First-principles data

Within r2SCAN, tetragonal Cs₂TlZn₂F₇ (space group I4/mmm, #139) is found to have a Zn 3d orbital occupancy per atom of 10, a zinc 3d band centre (filled states only, valence band top at zero) of -3.77 eV, a F 2p orbital occupancy per atom of 5.8 and a fluorine 2p band centre (filled states only, valence band top at zero) of -2.71 eV.
monoclinic Ti₂Pt₂SnSi (space group Pm, #6) was studied in r2SCAN, where its average QTAIM atomic volume of Ti equals 10.5 Å³, its average QTAIM atomic volume of Pt equals 25.7 Å³, its average QTAIM atomic volume of Sn equals 21.2 Å³ and its average QTAIM atomic volume of Si equals 16.1 Å³.
orthorhombic AlReCl₈ (space group Cmcm, #63) was studied in r2SCAN+rVV10, where its magnetic moment per atom equals 0.2 Bohr magnetons per atom.
Mn2MoSe4 (space group P1) was studied in r2SCAN, where its C11 equals 84.1 GPa, its C12 equals 9.7 GPa, its C13 equals 5.5 GPa, its C22 equals 79.3 GPa, its C23 equals 9.2 GPa and its C33 equals 76.1 GPa.
trigonal KNaMoBr₆ (space group P-31c, #163) was studied in r2SCAN+U+rVV10, where its Mo magnetic moment equals 1.64 μ_B.
orthorhombic Sc₆PS₄ (space group Cmcm, #63) was studied in r2SCAN, where its ⟨q_Bader⟩(Sc) equals 1.48 e, its ⟨q_Bader⟩(P) equals -2.27 e and its ⟨q_Bader⟩(S) equals -1.65 e.
rhombohedral Cs₃Rb₃MnCl₈ (space group R-3m, #166) was studied in r2SCAN+U+rVV10 shifted to the HSE06 gap, where its real part of the refractive index at 589 nm with the electric field perpendicular to c equals 1.57 and its real part of the refractive index for E ∥ c at 589 nm equals 1.58.
Within r2SCAN+U+rVV10, TiBrCl2 (space group Amm2) is found to have an EFG Vzz (Ti) of -9.56 ×10²¹ V/m², an electric field gradient asymmetry η at the titanium nucleus of 0.05, a Ti NQCC (absolute value) of 57.1 MHz, a Ti NQR frequency ν_NQR (highest line) of 12.2 MHz, an EFG Vzz (Br) of -15.8 ×10²¹ V/m² and an electric field gradient asymmetry η at the bromine nucleus of 0.52.
Within r2SCAN+rVV10, orthorhombic Tl₃PuBr₈ (space group C222, #21) is found to have a Pu magnetic moment of 4.13 μ_B.
Ca6In2NS (space group Fm-3m) was studied in r2SCAN+rVV10, where its average QTAIM atomic volume of Ca equals 15.8 Å³, its average QTAIM atomic volume of In equals 60.7 Å³, its average QTAIM atomic volume of N equals 20.1 Å³ and its average QTAIM atomic volume of S equals 31.2 Å³.
Sr3Mg2In9 (space group Immm) was studied in r2SCAN, where its average QTAIM atomic volume of Sr equals 21.3 Å³, its average QTAIM atomic volume of Mg equals 9.4 Å³ and its average QTAIM atomic volume of In equals 33.7 Å³.
Within r2SCAN, monoclinic Pd₅Pt₂Cu₄ (space group C2/m, #12) is found to have a nearest-neighbour Cu–Cu distance of 2.62 Å, a dNN(Pd–Cu) of 2.63 Å and a dNN(Pt–Cu) of 2.63 Å.
Within r2SCAN, monoclinic BiPtO₃ (space group P2₁/m, #11) is found to have a ⟨q_Bader⟩(Bi) of 1.93 e, a ⟨q_Bader⟩(Pt) of 1.24 e and a ⟨q_Bader⟩(O) of -1.06 e.
monoclinic La₈As₄Se₃ (space group C2/m, #12) was studied in r2SCAN+rVV10, where its As 4p-band center vs. EF (occupied states) equals -2.56 eV, its Se 4p orbital occupancy per atom equals 4.5 and its Se 4p-band center vs. EF (occupied states) equals -4.19 eV.
monoclinic SrAlVO₅ (space group C2/c, #15) was studied in r2SCAN, where its m*_DOS (electrons) equals 2.8 m0, its effective density of states for electrons at room temperature equals 1.2e+20 cm^-3, its spacing of the two lowest CBs equals 0.21 eV, its hole effective mass equals 14 m0, its hole density-of-states effective mass equals 22 m0 and its effective DOS Nv (T = 300 K) equals 2.5e+21 cm^-3.
tetragonal CrRh₅Zn₂ (space group I4/mmm, #139) was studied in r2SCAN, where its Cr magnetic moment equals 2.57 μ_B.